First-principles data

Within r2SCAN+rVV10, adsorbed N2O on amorphous HfO2 at an OH coverage of 6.7 groups per nm² (intact molecule, surface coverage 0.84 nm^-2) (remark: one small patch, and a learned potential made the glass) is found to have a d_min(N_ads-Hf_surf) of 2.83 Å, a maximum change in N–O bond length upon adsorption of -0.003 Å and a largest Δd(N-N) on adsorption of -0.001 Å.